Simulation summary

tetragonal Ge3 Ni16 Si4 Ta6 [I4/mmm, no. 139]; DFT (r2SCAN); bulk modulus: 240 GPa
orthorhombic Al2 Rh3 Ti1 [Immm, no. 71]; DFT (r2SCAN); net magnetization: 0.0 μ_B/atom
Li9MoN5 [I-4], interstitial H; the study of a defect in DD-RSH-CAM (with r²SCAN's lattice and size correction); Hi donor transition level below the CBM, calculated with DD-RSH-CAM: 1.01 eV; DD-RSH-CAM acceptor transition level of the defect relative to the valence band maximum: 3.36 eV; DD-RSH-CAM depth of the defect's deepest level from the nearer band edge: 1.01 eV; ΔE_form(H_i, q = +1, EF = E_VBM) from DD-RSH-CAM with a H2(g) reservoir: -2.37 eV
cubic Au3 Ba4 Ge20 [Pm-3n, no. 223]; r²SCAN+rVV10; crystal density: 6.86 g/cm3; decomposition energy ΔEd (compound minus competing phases): -29 meV atom⁻¹; cohesive energy of the solid: 4.14 eV/atom; N(EF): 0.28 per eV per atom
orthorhombic Rh1 Sr6(010) surface [Pnma, no. 62]; RPBE; non-dissociative N2 adsorption energy with the RPBE functional: -0.74 eV
tetragonal Au6 Si16 W9 [I4/mmm, no. 139]; DFT (r2SCAN); bulk modulus: 209 GPa
rhombohedral Hg1 Se26 Sn13 [R-3, no. 148]; r²SCAN+rVV10; atomic volume: 27 Å^3/atom
Zr2Cu2As3 [R-3m]; DFT (r2SCAN); modulus of elasticity in shear: 50 GPa; modulus of elasticity: 131 GPa
Ni(111) surface; RPBE; carbon adsorption energy calculated with the RPBE functional: 2.31 eV; RPBE adsorption energy of CH3: 0.87 eV; DFT-RPBE adsorption energy of atomic carbon minus that of CH3: 1.45 eV
cubic Ba2 Bi1 In1 O6 [Fm-3m, no. 225]; DFT (r2SCAN); crystal density: 7.61 g/cm3; decomposition energy ΔEd (compound minus competing phases): -29 meV atom⁻¹; cohesive energy of the solid: 4.72 eV/atom
monoclinic Cu1 Mg5 O30 Sn11 Ta1 [Cm, no. 8]; hybrid DFT (HSE06); heat of formation: -1.9 eV/atom
M-NdTaO4(010) surface, against: SiC; HSE06, as a correction to r²SCAN (remark: 4f levels left out); ionization energy (HSE06): 8.17 eV; electron affinity χ calculated with HSE06: 2.51 eV